Computed values

The band of the antisymmetric deformation of CH3 bonded to N (the lower in wavenumber of 2 such; one mode per cell) at the reacting site after the step O-Hf(C5H5)(NMe2)2* → O-HfH(C5H5)(NMe2)* + MeN=CH2 (earlier: HfCp(NMe2)3 binds at O-H and loses NMe2 as HNMe2) on α-cristobalite SiO2(101) with 4.9 single silanols per nm² (1.6 nm² cell) was studied in rev-vdW-DF2 (remark: such values missed their lab check in r2SCAN+rVV10; the product may have lower forms), where its vibrational frequency in the harmonic approximation equals 1390 cm-1.
Within HSE06 at r2SCAN's lattice, As on Si's site next to interstitial N in diamond cubic Si (Fd-3m) (charge 0, Cs symmetry, local vibrational mode: the 2nd highest of 3) is found to have an ω<sub>harm</sub> (64-site cell, 1 k-point) of 686 cm-1.